First-principles data

formula & space group & case & theory & surface energy per unit area [J m⁻²] \\
\hline
RhCoPt2 & R-3m & (11-20) surface, 9.4 Å film & MACE-MPA-0 (machine-learned potential) & 2.19 \\